DFT results

Crystal & Symmetry & System & Theory & Remark & Result & experiment \\
\hline
CaGaGeH & P3m1 & - & r2SCAN & - & formation enthalpy -0.53 eV per atom & - \\
BeAl2S4 & I-42m & - & r2SCAN & - & total magnetic moment per atom 0.00 Bohr magnetons per atom & - \\
Mg11Mn2O13 & Immm & - & r2SCAN+U & - & V/N 9.6 Å3/atom & - \\
ordered In0.5Al0.5N & Pna2_1 & - & r2SCAN & - & formation enthalpy -0.85 eV per atom & - \\
Ga-1212 (Sr2YCu2GaO7) & - & (611) facet & r2SCAN & may be polar & E_surf 1.15 J m⁻² & - \\
CdAl4P4Se & I-4 & - & HSE06 & - & calculated E_gap 2.58 eV & - \\
2H-tin(IV) sulfide & - & - & HSE06 & - & calculated Eg^dir 2.74 eV; calculated Eg (with SOC) 2.32 eV & smallest direct gap = 2.88 eV (CdI2 type (C6), direct transition, optical absorption), band gap = 2.2 eV (2H, indirect) \\
ErPtSi & Pnma & - & r2SCAN & - & shear modulus 70.2 GPa; Young's modulus 182 GPa & - \\
johannsenite (CaMnSi2O6) & - & - & r2SCAN+U & - & calculated density 3.55 g/cm3; energy relative to competing phases 0 meV atom⁻¹ & density = 3.56 g/cm³ (johannsenite) \\
Al2SiTe & I-42d & - & AFQMC on the volume (with the RPA's size correction) & - & bulk modulus from auxiliary-field quantum Monte Carlo 61.2 GPa; AFQMC equilibrium volume 26.30 Å3/atom; auxiliary-field quantum Monte Carlo correction to the volume -0.5 % & - \\
CuBeGaSe3 & Cc & - & r2SCAN+rVV10 & - & bulk modulus B0 75 GPa & - \\
Ag2HgSnTe3S & Cm & - & HSE06 with spin-orbit coupling & - & spin splitting at the bottom of the conduction band with the HSE06 hybrid functional 66 meV; HSE06 linear spin-splitting constant α_CBM 1.86 eV Å; proportion of Rashba-type spin texture at the CB edge calculated with HSE06 94 %; fraction of the CBM spin texture along a single axis (HSE06) 66 %; overall proportion of CBM spin polarization along one axis from HSE06 64 %; valley splitting at the valence band maximum (HSE06) 0.000 meV & - \\
InAsTe3 & P2_1/m & orbitals: As In Te & the single-layer tool (HSE06, on r2SCAN+rVV10's structure) & - & free-standing single-layer band gap calculated with the HSE06 hybrid functional 0.36 eV & - \\
Mg2AgIn8 & P4/mmm & (113) surface & r2SCAN & - & E_surf 0.42 J m⁻² & - \\
Ag2ZnSiTe4 & I-4 & - & HSE06+D3 & - & bulk modulus calculated with the HSE06 hybrid functional 53 GPa; shear modulus calculated with the HSE06 hybrid functional 17 GPa; Young's modulus E from the HSE06 hybrid functional 46 GPa; Debye sound velocity vD 1.898 km/s; smallest directional shear modulus 9.7 GPa & - \\
ScO2 (scandium dioxide) & C2/m & (001) facet & r2SCAN+rVV10 & - & E_surf 1.38 J m⁻² & - \\